InGaZnO$_{4}$ (IGZO) (P2/m), V$_{In}$-W$_{In}$ pair, defect of net charge 0 at the In position 2.15–2.21 Å from 6 O atoms and the In position 2.17–2.23 Å from 6 O atoms, row-wise Ga/Zn order by r2SCAN → Bader charge of O (mean over 2 atoms 1.5 Å from the defect's centre) -1.10 e, Bader charge of O (mean over 2 atoms 2.6 Å from the defect's centre) -1.23 e, Bader charge of O (one atom 2.8 Å from the defect's centre) -1.26 e, Bader charge of In (one atom 2.8 Å from the defect's centre) 1.94 e, Bader charge of O (one atom 2.9 Å from the defect's centre) -1.26 e, Bader charge of O (mean over 2 atoms 3.5 Å from the defect's centre) -1.29 e
BH$_{2}$N(CH$_{3}$)$_{2}$ adsorbate on Mo(321) by r²SCAN+rVV10//rev-vdW-DF2 (remark: the same calculation in rev-vdW-DF2 missed its lab check on binding energies) → harmonic free energy of adsorption at 10 Pa (200 °C) -1.35 eV, harmonic free energy of adsorption at 10 Pa (300 °C) -1.07 eV, harmonic free energy of adsorption at 10 Pa (400 °C) -0.80 eV
gaseous IrH2Cl3 by ωB97M-V//ωB97X-D3(BJ) (remark: a species has a lower, rearranged form; strong spin-orbit coupling is left out) → energy of the triplet relative to the singlet 27.2 kJ/mol
H at an interstitial site in amorphous Ga-Zn oxide (Ga:Zn = 5:1 at. ratio), H in a hydroxyl, charge state q = -1, hydroxyl O attached to Ga at 1.99 Å and to Zn at 2.09 Å, next O 1.92 Å from this H by r2SCAN (remark: a learned potential made the glass; this method's wavenumbers just missed their lab check) → harmonic O-H stretch wavenumber 3549 cm-1, O-H bond length 0.974 Å, Bader charge of H 0.59 e